With GGA-PBE, we obtain for CdMgMo2O8 (P2) a mean interatomic distance between molybdenum and its 4 nearest neighbouring atoms of 1.837 Å.